Simulation summary

alpha-beryllium oxide, H at an interstitial site next to a substitutional F impurity at the O site, charge -2, atom: Be with 1 H at 1.40 Å, 3 O at 1.71 to 1.93 Å, 1 F at 1.75 Å and 2 Be at 2.07 to 2.20 Å, 1.4 Å from the defect by HSE06 ΔSCF on r2SCAN geometries (remark: such values missed their lab check, which had only other elements) → Be 1s core-level binding energy shift from the defect-free crystal -1.96 eV
monoclinic gallium oxide, substitutional Fe impurity at the Ga site next to a substitutional Cl impurity at the O site, charge +1, spin 5/2, on the O site with 3 Ga at a mean 1.91 Å and the Ga site with 6 O at a mean 2.00 Å, about C1 symmetry, nucleus: O with 2 Ga at 1.84 to 1.85 Å and 1 Fe at 1.93 Å, 1.93 Å from the atom with the most spin by HSE06 → principal component of A(¹⁷O) with the smallest absolute value -12.1 MHz, ¹⁷O A-tensor eigenvalue of intermediate magnitude -15.8 MHz, largest-magnitude principal value of the ¹⁷O hyperfine tensor -19.0 MHz, core-polarization contribution to the ¹⁷O isotropic hyperfine coupling constant 3.28 MHz